4H-silicon carbide, complex formed by P at the C position and F at the C position, most stable geometry for each charge state by DFT-HSE06 (remark: not checked against measurements) => change in formation energy at a hydrostatic volume change of -1.5% (charge +2, Fermi level at the valence band top) 327 meV, change in formation energy at a hydrostatic volume change of +1.5% (charge +2, Fermi level at the valence band top) -321 meV, change in formation energy at -2% biaxial strain in the (001) plane (charge +2, Fermi level at the valence band top) 790 meV, change in formation energy at +2% biaxial strain in the (001) plane (charge +2, Fermi level at the valence band top) -517 meV, change in formation energy at -1% strain under uniaxial stress along [100] in the most favourable orientation (charge +2, Fermi level at the valence band top) 105 meV, change in formation energy at +1% strain under uniaxial stress along [100] in the most favourable orientation (charge +2, Fermi level at the valence band top) -155 meV
wurtzite AlN (space group P63mc), B on Al's site, in its lowest form at each charge by DFT-HSE06 (remark: not checked against measurements) => change in formation energy at a hydrostatic volume change of -1.5% (charge 0) -207 meV, change in formation energy at a hydrostatic volume change of +1.5% (charge 0) 200 meV, change in formation energy at -2% biaxial strain in the (001) plane (charge 0) -437 meV, change in formation energy at +2% biaxial strain in the (001) plane (charge 0) 399 meV, change in formation energy at -1% strain under uniaxial stress along [100] in the most favourable orientation (charge 0) -75 meV, change in formation energy at +1% strain under uniaxial stress along [100] in the most favourable orientation (charge 0) 74 meV
monoclinic HfO2 (space group P21/c), interstitial N next to interstitial N, in its lowest form at each charge by DFT-HSE06 (remark: not checked against measurements) => change in formation energy at a hydrostatic volume change of -1.5% (charge 0) 234 meV, change in formation energy at a hydrostatic volume change of +1.5% (charge 0) -214 meV, change in formation energy at -2% biaxial strain in the (001) plane (charge 0) 236 meV, change in formation energy at +2% biaxial strain in the (001) plane (charge 0) -244 meV, change in formation energy at -1% strain under uniaxial stress along [100] (charge 0) 43 meV, change in formation energy at +1% strain under uniaxial stress along [100] (charge 0) -37 meV
diamond cubic silicon (space group Fd-3m), complex formed by a substitutional Ga impurity and a substitutional Ga impurity, most stable geometry for each charge state by DFT-HSE06 => change in formation energy at a hydrostatic volume change of -1.5% (charge 0) 90 meV, change in formation energy at a hydrostatic volume change of +1.5% (charge 0) -93 meV, change in formation energy at -2% biaxial strain in the (001) plane in the most favourable orientation (charge 0) 87 meV, change in formation energy at +2% biaxial strain in the (001) plane in the most favourable orientation (charge 0) -196 meV, change in formation energy at -1% strain under uniaxial stress along [110] in the most favourable orientation (charge 0) -16 meV, change in formation energy at +1% strain under uniaxial stress along [110] in the most favourable orientation (charge 0) -72 meV
α-alumina (space group R-3c), complex formed by F at the O position and F at the O position, most stable geometry for each charge state by DFT-HSE06 (remark: not checked against measurements) => change in formation energy at a hydrostatic volume change of -1.5% (charge 0) 253 meV, change in formation energy at a hydrostatic volume change of +1.5% (charge 0) -257 meV, change in formation energy at -2% biaxial strain in the (001) plane (charge 0) 687 meV, change in formation energy at +2% biaxial strain in the (001) plane (charge 0) -780 meV, change in formation energy at -1% strain under uniaxial stress along [100] in the most favourable orientation (charge 0) 72 meV, change in formation energy at +1% strain under uniaxial stress along [100] in the most favourable orientation (charge 0) -163 meV
boron nitride (space group F-43m), interstitial N, most stable geometry for each charge state by DFT-HSE06 (remark: not checked against measurements) => change in formation energy at a hydrostatic volume change of -1.5% (charge +1, Fermi level at the valence band top) 396 meV, change in formation energy at a hydrostatic volume change of +1.5% (charge +1, Fermi level at the valence band top) -385 meV, change in formation energy at -2% biaxial strain in the (001) plane in the most favourable orientation (charge +1, Fermi level at the valence band top) 480 meV, change in formation energy at +2% biaxial strain in the (001) plane in the most favourable orientation (charge +1, Fermi level at the valence band top) -815 meV, change in formation energy at -1% strain under uniaxial stress along [110] in the most favourable orientation (charge +1, Fermi level at the valence band top) 147 meV, change in formation energy at +1% strain under uniaxial stress along [110] in the most favourable orientation (charge +1, Fermi level at the valence band top) -212 meV
InGaZnO4 (space group P2/m), Hg on Ga's site, with its cations ordered, in its lowest form at each charge by DFT-HSE06 (remark: not checked against measurements) => change in formation energy at a hydrostatic volume change of -1.5% (charge +1, Fermi level at the valence band top) 185 meV, change in formation energy at a hydrostatic volume change of +1.5% (charge +1, Fermi level at the valence band top) -180 meV, change in formation energy at -2% biaxial strain in the (001) plane (charge +1, Fermi level at the valence band top) 261 meV, change in formation energy at +2% biaxial strain in the (001) plane (charge +1, Fermi level at the valence band top) -197 meV, change in formation energy at -1% strain under uniaxial stress along [100] (charge +1, Fermi level at the valence band top) 45 meV, change in formation energy at +1% strain under uniaxial stress along [100] (charge +1, Fermi level at the valence band top) -48 meV
ordered Hf0.5Zr0.5O2 (space group Pc), complex formed by the H interstitial and Al at the Hf position, atomically ordered alloy, global-minimum geometry for each charge state q by DFT-HSE06 (remark: not checked against measurements) => change in formation energy at a hydrostatic volume change of -1.5% (charge 0) -24 meV, change in formation energy at a hydrostatic volume change of +1.5% (charge 0) 8 meV, change in formation energy at -2% biaxial strain in the (001) plane (charge 0) -127 meV, change in formation energy at +2% biaxial strain in the (001) plane (charge 0) -1 meV, change in formation energy at -1% strain under uniaxial stress along [100] (charge 0) 50 meV, change in formation energy at +1% strain under uniaxial stress along [100] (charge 0) -64 meV
zinc-blende SiGe (space group F-43m), P on Ge's site next to a vacancy of Si, an ordered alloy, in its lowest form at each charge by DFT-HSE06 (remark: not checked against measurements) => change in formation energy at a hydrostatic volume change of -1.5% (charge +1, Fermi level at the valence band top) -124 meV, change in formation energy at a hydrostatic volume change of +1.5% (charge +1, Fermi level at the valence band top) 97 meV, change in formation energy at +1% strain under uniaxial stress along [110] in the most favourable orientation (charge +1, Fermi level at the valence band top) 13 meV
β-silicon nitride (space group P63/m), complex formed by the O interstitial and a Si vacancy defect, most stable geometry for each charge state by DFT-HSE06 (remark: the supercell may bias an open shell's anisotropy; not checked against measurements) => change in formation energy at a hydrostatic volume change of -1.5% (charge -3, Fermi level at the valence band top) 179 meV, change in formation energy at a hydrostatic volume change of +1.5% (charge -3, Fermi level at the valence band top) -205 meV, change in formation energy at -2% biaxial strain in the (001) plane (charge -3, Fermi level at the valence band top) 150 meV, change in formation energy at +2% biaxial strain in the (001) plane (charge -3, Fermi level at the valence band top) -389 meV, change in formation energy at -1% strain under uniaxial stress along [100] in the most favourable orientation (charge -3, Fermi level at the valence band top) -16 meV, change in formation energy at +1% strain under uniaxial stress along [100] in the most favourable orientation (charge -3, Fermi level at the valence band top) -91 meV